{"compound": "CaMg₂Sb₂", "space_group": "#164", "system": "biaxial ε∥ = +1.2%, (10-10) plane", "method": "PBE", "E_strained − E_unstrained [meV per atom]": 1.924, "mean biaxial stress (tension positive) [GPa]": 0.892}